Simulation summary

- Al₄SbAs₂P in P-42m: PBEsol0 (remark: doubtful: it includes the strain energy of another functional's geometry) energy of mixing ΔE_mix (reference states: Al₄As₃P and Al₄Sb₃P, both in space group P-43m) 21.89 meV atom⁻¹